* Co1 Cu47 Sn16 [Cm, no. 8]: PBEsol V/N 14 A^3/atom
* Ni13Zn3 [Amm2]: r2SCAN crystallographic density Dx 9.13 g cm⁻³, formation energy with respect to competing phases 29 meV per atom, cohesive energy 4.12 eV/atom, density of states at the Fermi energy 1.02 per eV per atom